First-principles data

rSCAN run on tetragonal CdO2Pb in P4mm finished: computed smallest direct gap = 1.981 eV
PBE run on RuO2 in P42/mnm, -2.4% biaxial strain in the (001) plane finished: density of states within about 0.2 eV of the Fermi level = 0.526 states/eV per atom